## rhombohedral LaAgO3 (No. 167), R3c before relaxation
PBE results
energy relative to the R-3c structure: 0.00 meV/atom